Calculated properties

According to rev-vdW-DF2, the band of the O-H stretch of hydrogen-bonded OH bonded to Si (one mode per cell) at the reacting site after the step O-H* + MoOCl4 → O-MoOCl3* + HCl on hydroxylated (101) face of α-cristobalite SiO2 with 4.9 OH nm⁻² present as single silanols (computational cell 1.6 nm² in area) (remark: such values missed their lab check in r2SCAN+rVV10; the product may have lower forms) has a harmonic normal-mode frequency of 3521 1/cm.